Simulation summary

transition-state theory on rev-vdW-DF2//r2SCAN+rVV10 run on α-cristobalite SiO2(101) surface with a single-silanol density of 4.9 nm⁻², reaction O-H* + BCl3 → O-BCl2* + HCl (first ligand exchange), 1.63 nm² cell (remark: r2SCAN+rVV10 missed its lab check on barriers; a lower path may exist; other bonds change too) finished: log10 of the surface reaction rate constant in s⁻¹, starting from the adsorbed state, at 300 °C = 9.3, log10 of the surface reaction rate constant in s⁻¹, starting from the adsorbed state, at 400 °C = 9.7
transition-state theory on rev-vdW-DF2//r2SCAN+rVV10 run on otherwise clean, 2×1-reconstructed (001) face of silicon with rebonded steps of type SB, reaction GeH3* → GeH2* + H* (decomposition of an adsorbed fragment; the group's H moves to a surface Si atom that is two bonds from its site, and its Ge atom bonds to a surface Si atom that is bonded to its site) at two neighbouring rebonded atoms at a step's foot (Si-GeH3 and Si-H), 4.73 nm² cell (remark: r2SCAN+rVV10 missed its lab check on barriers; a bare dimer is flat rather than buckled in some state; a spin crossing wasn't calculated; its electronic state is in doubt; the steps were kept buckled, though a level form with spins is lower in some methods) finished: log10 k (k in s⁻¹) at 400 °C = 9.3, log10 k (k in s⁻¹) at 600 °C = 10.1, log10 k (k in s⁻¹) at 800 °C = 10.6, log10 k (k in s⁻¹) at 1000 °C = 10.9